Computed values

Compound  Space group  Case  Method  Result
CoPSe  Pca21  -  r²SCAN  calculated lowest direct band-gap energy E_dir 1.501 eV
PtCuGa4 (1 0 1)  P4/mmm  13.5 Å slab  r²SCAN  average DOS within approximately ±0.2 eV of the Fermi level 0.363 states/eV per atom
Mn4FeRu3Ni4Ga4  P-43m  -  HSE06  magnetic moment 1.40 μB/atom
HfCu2 (11-20)  P6/mmm  12.7 Å slab  vdW-DF3-opt2  average DOS within approximately ±0.2 eV of the Fermi level 0.694 states/eV per atom
ScHfTi2Sb2 (1 0 0)  I4mm  3.9 Å slab  r²SCAN  specific surface energy 1.63 J m-2
MgBi2O4  C2/m  (010) surface, 5.0 Å film  PBEsol+D3(BJ)  IP 5.06 eV
MoN  P3m1  Co substitutional on Mo, sublattice concentration 1/18  r²SCAN  average DOS within approximately ±0.4 eV of the Fermi level 0.490 states/eV per atom
ScAgZn2 (1 1 0)  Fm-3m  18.0 Å slab  HSE12s  work function φ 3.90 eV
Ba2NCl  R-3m  -  PBEsol  calculated largest spacing between adjacent energy levels near the Fermi level 0.899 eV; calculated E_gap (HOMO-LUMO) 0.899 eV
FeCoPt (1 1 0)  I4mm  5.7 Å slab  PBEsol  specific surface energy 2.54 J m-2
Nb3Si2 (1 0 0)  P4/mbm  10.1 Å slab  optB88-vdW  work function φ 4.61 eV
ScO2  C2/m  P substituting for O (next to 4 Sc), 1 in 16  HSE06  calculated largest spacing between adjacent energy levels near the Fermi level 1.942 eV; calculated E_gap (HOMO-LUMO) 1.942 eV; M_tot per cell 1 μB; largest local magnetic moment (spin contribution) 0.165 μB
Mg2PdZn5  I4/mmm  -  HSE06  average DOS within approximately ±0.4 eV of the Fermi level 0.268 states/eV per atom
Co3N  P6322  Zn substitutional on Co, sublattice concentration 1/18  r²SCAN  average DOS within approximately ±0.4 eV of the Fermi level 0.818 states/eV per atom; spin polarization around the Fermi energy -56.84 %; M_tot per cell 19.95 μB; largest local magnetic moment (spin contribution) 1.399 μB
AgCdGaTe3 (0 1 0)  Cm  6.7 Å slab  WC  electron affinity (EA) 3.74 eV
Fe6Co  I4/mmm  -  MACE-MPA-0 (machine-learned potential)  mean atomic volume 11.8 A^3/atom
ZrMnIrSi  F-43m  -  HSE06  lattice parameter a 6.110 Å; volumetric mass density 10.67 g/cm³; mean NN distance 2.646 Å; average distance from Si to its 8 nearest neighbors 2.646 Å
LaRhAsO  P4/nmm  (100) surface, 6.1 Å film  PBEsol  specific surface energy 1.17 J m-2
D022 NbAl3  I4/mmm  -  HSE12s  average DOS within approximately ±0.4 eV of the Fermi level 0.133 states/eV per atom
Lu2Si2O7  P21/c  (010) surface, 15.9 Å film  vdW-DF2  electron affinity (EA) 3.25 eV
Sr2AuIn3 (0 1 0)  Cm  9.7 Å slab  PBEsol  average DOS within approximately ±0.2 eV of the Fermi level 0.602 states/eV per atom
HfNbNiGe2  C2/m  -  r2SCAN+rVV10  average DOS within approximately ±0.4 eV of the Fermi level 0.472 states/eV per atom
GeBi2Te4  R-3m  Au substituting for Ge, 1 in 4  rVV10  substitution energy 0.73 eV
YSc2GaO  Cmcm  -  r²SCAN  average DOS within approximately ±0.4 eV of the Fermi level 0.709 states/eV per atom; arithmetic mean of the Voigt and Reuss shear moduli 62.54 GPa; VRH Young's modulus 153.6 GPa; formation energy referenced to the Cmcm phases of Y3GaO and Sc3GaO 53.18 meV/atom; Poisson's ratio (Hill) 0.228; longitudinal wave velocity of the polycrystalline aggregate 6.045 km/s